First-principles data

With r2SCAN meta-GGA, we obtain for orthorhombic Fe6SiB2 (Immm) a B–B nearest-neighbor distance of 1.80 Å, a Fe–B nearest-neighbor distance of 2.10 Å and a Fe–Si nearest-neighbor distance of 2.35 Å.